r2SCAN predicts that a Zn atom (bonded to 3 O and 1 H; to 4 O without the defect; 1.65 Å from the defect) at an O vacancy holding one H (charge -1; as H on metal; the missing O was bonded to 1 In and 3 Zn; nearest metals Zn at 1.9 Å, Zn at 2.0 Å, Zn at 2.1 Å, In at 2.2 Å and Zn at 3.1 Å) in amorphous InZnO_x (In/Zn = 1/3) (remark: such values missed their lab check; a learned potential made the glass; it may ionize in a larger cell; metals trap two of the electrons, and in HSE06 such forms are almost never as stable as charge +1; the sign means little, as η is near 1) has a ⁶⁷Zn NQCC (C_Q) of -19.7 MHz and a quadrupolar asymmetry parameter η_Q of 0.98. r²SCAN with semicore states gives a Zn atom (bonded to 4 O at 1.90 to 2.34 Å) in amorphous Ga-Zn oxide (Ga:Zn = 1:5) (defect-free, quenched sample 4) (remark: such values missed their lab check; a learned potential made the glass) a ⁶⁷Zn NQCC (C_Q) of 24.0 MHz. r²SCAN with semicore states predicts that a Zn atom (bonded to 4 O at 1.92 to 2.03 Å) in amorphous In-Zn oxide (In:Zn = 1:5) (defect-free, quenched sample 4) (remark: such values missed their lab check; a learned potential made the glass) has a ⁶⁷Zn NQCC (C_Q) of 15.1 MHz. HSE06 on r²SCAN geometries predicts that a Zn atom (with a share of the trapped electrons; neighbours O at 1.96, 2.02 and 2.03 Å; nearest metal Zn at 2.51 Å; 2.81 Å from the defect) at interstitial H (charge -1; as a hydroxyl; nearest metals Zn at 2.3 Å, Zn at 2.3 Å, Zn at 2.6 Å, Zn at 2.7 Å and In at 2.8 Å) in amorphous In-Ga-Zn oxide (In:Ga:Zn = 1:3:6) (remark: such values missed their lab check; a learned potential made the glass; metals trap two of the electrons, and in HSE06 such forms are almost never as stable as charge +1) has a ⁶⁷Zn NQCC (C_Q) of -8.2 MHz and a quadrupolar asymmetry parameter η_Q of 0.73. r2SCAN predicts that a Zn atom (bonded to 4 O; 3.88 Å from the defect) at an O vacancy (charge +2; the missing O was bonded to 2 Ga and 1 Zn; nearest metals Ga at 2.0 Å, Ga at 2.4 Å, Zn at 2.7 Å, Ga at 3.5 Å and Ga at 3.7 Å) in amorphous GaZnO_x (Ga/Zn = 1/1) (remark: such values missed their lab check; a learned potential made the glass) has a ⁶⁷Zn NQCC (C_Q) of 27.8 MHz and a quadrupolar asymmetry parameter η_Q of 0.57. r2SCAN gives a Zn atom (bonded to 5 O; 2.47 Å from the defect) at interstitial H (charge -1; as a hydroxyl; nearest metals Ga at 2.2 Å, Zn at 2.4 Å, Zn at 2.5 Å, Ga at 2.5 Å and Zn at 2.6 Å) in amorphous In-Ga-Zn oxide (In:Ga:Zn = 1:2:1) (remark: such values missed their lab check; a learned potential made the glass; metals trap two of the electrons, and in HSE06 such forms are almost never as stable as charge +1; includes a lasting rearrangement of the glass) a ⁶⁷Zn NQCC (C_Q) of 22.2 MHz and a quadrupolar asymmetry parameter η_Q of 0.58. LAK on r²SCAN geometries gives a Zn atom (bonded to 4 O at 1.91 to 2.06 Å) (the lower in coupling of 2 such) in amorphous InZnO_x (In/Zn = 2/1) (defect-free, quenched sample 5) (remark: such values missed their lab check; a learned potential made the glass) a ⁶⁷Zn NQCC (C_Q) of -22.6 MHz. r2SCAN predicts that a Zn atom (bonded to 4 O; 3.93 Å from the defect) at interstitial H (charge -1; as a hydroxyl; nearest metals Zn at 2.3 Å, Ga at 2.4 Å, Ga at 2.5 Å, Ga at 2.7 Å and Ga at 2.8 Å) in amorphous Ga-Zn oxide (Ga:Zn = 2:1) (remark: such values missed their lab check; a learned potential made the glass; metals trap two of the electrons; includes a lasting rearrangement of the glass) has a ⁶⁷Zn NQCC (C_Q) of 34.6 MHz and a quadrupolar asymmetry parameter η_Q of 0.60. r2SCAN predicts that a Zn atom (bonded to 4 O; 3.84 Å from the defect) at an O vacancy (charge +2; the missing O was bonded to 1 In, 1 Ga and 1 Zn; nearest metals Ga at 2.4 Å, In at 2.5 Å, Zn at 2.6 Å, Ga at 2.8 Å and Zn at 3.3 Å) in underdense amorphous InGaZnO4 of density 5.24 g/cm³ (remark: such values missed their lab check; a learned potential made the glass) has a ⁶⁷Zn NQCC (C_Q) of -25.3 MHz and a quadrupolar asymmetry parameter η_Q of 0.17. HSE06 on r²SCAN geometries gives a Zn atom (bonded to 5 O; 3.54 Å from the defect) at interstitial H (charge +1; as a hydroxyl; nearest metals Zn at 2.4 Å, In at 2.7 Å, In at 2.7 Å, In at 2.8 Å and Zn at 2.9 Å) in amorphous In-Ga-Zn-O (In:Ga:Zn = 2:1:2) (remark: such values missed their lab check; a learned potential made the glass) a ⁶⁷Zn NQCC (C_Q) of 35.3 MHz. LAK on r²SCAN geometries gives a Zn atom (bonded to 4 O; to 5 O without the defect; 2.16 Å from the defect) at an O vacancy holding one H (charge +1; as H on metal; the missing O was bonded to 2 Ga and 1 Zn; nearest metals Ga at 1.8 Å, Ga at 1.9 Å, Zn at 2.2 Å, Ga at 2.9 Å and Zn at 3.4 Å) in amorphous In-Ga-Zn-O (In:Ga:Zn = 1:3:2) (remark: such values missed their lab check; a learned potential made the glass) a ⁶⁷Zn NQCC (C_Q) of 52.1 MHz. HSE06 on r²SCAN geometries predicts that a Zn atom (bonded to 5 O; to 4 O without the defect; 3.99 Å from the defect) at an O vacancy with one H 2.9 Å away (charge -1; as H on metal; the missing O was bonded to 1 In and 3 Zn; the metals nearest to the vacant site are Zn at 1.5 Å, Zn at 1.6 Å, Zn at 1.9 Å, In at 2.7 Å and In at 2.9 Å) in amorphous In-Zn oxide (In:Zn = 1:2) (remark: such values missed their lab check; a learned potential made the glass; metals trap two of the electrons, and in HSE06 such forms are almost never as stable as charge +1) has a ⁶⁷Zn NQCC (C_Q) of -21.9 MHz. r2SCAN gives a Zn atom (bonded to 4 O; 2.42 Å from the defect) at an O vacancy (charge +2; the missing O was bonded to 2 Ga and 2 Zn; nearest metals Ga at 2.1 Å, Zn at 2.2 Å, Zn at 2.4 Å, Ga at 2.4 Å and Zn at 3.2 Å) in amorphous In-Ga-Zn-O (In:Ga:Zn = 2:1:3) (remark: such values missed their lab check; a learned potential made the glass) a ⁶⁷Zn NQCC (C_Q) of -21.4 MHz and a quadrupolar asymmetry parameter η_Q of 0.18. r²SCAN with semicore states gives a Zn atom (bonded to 5 O at 1.96 to 2.24 Å) in amorphous In-Ga-Zn-O (In:Ga:Zn = 2:3:1) (defect-free, quenched sample 7) (remark: such values missed their lab check; a learned potential made the glass) a ⁶⁷Zn NQCC (C_Q) of 32.4 MHz. r²SCAN with semicore states gives a Zn atom (bonded to 4 O at 1.88 to 2.10 Å) (the higher in coupling of 2 such) in amorphous GaZnO_x (Ga/Zn = 1/2) (defect-free, quenched sample 7) (remark: such values missed their lab check; a learned potential made the glass) a ⁶⁷Zn NQCC (C_Q) of 32.5 MHz. LAK on r²SCAN geometries gives a Zn atom (bonded to 4 O; 3.27 Å from the defect) at interstitial H (charge -1; as a hydroxyl; nearest metals In at 2.7 Å, Zn at 2.7 Å, Ga at 2.8 Å, Zn at 2.8 Å and Zn at 3.3 Å) in amorphous In-Ga-Zn oxide (In:Ga:Zn = 5:1:6) (remark: such values missed their lab check; a learned potential made the glass; it may ionize in a larger cell; metals trap two of the electrons, and in HSE06 such forms are almost never as stable as charge +1) a ⁶⁷Zn NQCC (C_Q) of 23.5 MHz. LAK on r²SCAN geometries gives a Zn atom (bonded to 4 O; 3.73 Å from the defect) at interstitial H (charge -1; as a hydroxyl; nearest metals Zn at 2.3 Å, Zn at 2.5 Å, Zn at 2.5 Å, Zn at 2.6 Å and Ga at 2.9 Å) in amorphous In-Ga-Zn-O (In:Ga:Zn = 1:1:4) (remark: such values missed their lab check; a learned potential made the glass; it may ionize in a larger cell; metals trap two of the electrons, and in HSE06 such forms are almost never as stable as charge +1; includes a lasting rearrangement of the glass) a ⁶⁷Zn NQCC (C_Q) of 32.4 MHz. LAK on r²SCAN geometries gives a Zn atom (bonded to 4 O at 1.88 to 2.00 Å) in amorphous In-Ga-Zn oxide (In:Ga:Zn = 4:1:1) (defect-free, quenched sample 5) (remark: such values missed their lab check; a learned potential made the glass) a ⁶⁷Zn NQCC (C_Q) of -20.0 MHz. LAK on r²SCAN geometries gives a Zn atom (bonded to 5 O; to 4 O without the defect; 3.92 Å from the defect) at an O vacancy (charge +2; the missing O was bonded to 4 In; nearest metals In at 2.0 Å, In at 2.5 Å, In at 2.9 Å, In at 3.0 Å and Zn at 3.2 Å) in amorphous InZnO_x (In/Zn = 5/1) (remark: such values missed their lab check; a learned potential made the glass; includes a lasting rearrangement of the glass) a ⁶⁷Zn NQCC (C_Q) of -15.0 MHz. HSE06 on r²SCAN geometries gives a Zn atom (bonded to 4 O; 3.67 Å from the defect) at an O vacancy holding one H (charge -1; as H on metal; the missing O was bonded to 1 In and 2 Zn; nearest metals Zn at 1.8 Å, In at 2.4 Å, Zn at 2.4 Å, In at 3.4 Å and Zn at 3.7 Å) in amorphous InZnO_x (In/Zn = 1/1) (remark: such values missed their lab check; a learned potential made the glass; it may ionize in a larger cell; metals trap two of the electrons, and in HSE06 such forms are almost never as stable as charge +1) a ⁶⁷Zn NQCC (C_Q) of 17.6 MHz.